Simulation summary

amorphous Si2N2O terminated with 1.7 NH2, 3.4 OH and 3.4 NH groups per nm², etch step (*N)(*O)2SiF + HF(g) → (*N)(*O)SiF2 + *OH (HF breaking the Si-O back bond, with a neighbouring group of the surface as the proton's relay), at the Si that starts bonded to F at 1.59, O at 1.62, O at 1.62 and N at 1.70 Å, whose 1.62 Å bond breaks, 1.18 nm² cell by r²SCAN+rVV10 (remark: its edge-sharing tetrahedra may be unusually reactive; one patch of a glass that a learned potential made; one site of one small amorphous model; the surface is metastable, as it has a lower form) → product Si-F bond length (new bond) 1.63 Å, new oxygen–hydrogen bond length in the product, shorter of two 0.97 Å, newly formed O-H bond distance in the relaxed product, longer of two 0.97 Å
β-Si3N4(0001) surface with 6.0 Cl atoms and 6.0 NH groups per nm², etch step (*N)2(*NH)SiCl + HF(g) → (*N)(*NH)SiClF + *NH (HF breaking the Si-N back bond (to *N)), 1.50 nm² cell by r²SCAN+rVV10 → product Si-F bond length (new bond) 1.60 Å, product N-H bond length (new bond) 1.02 Å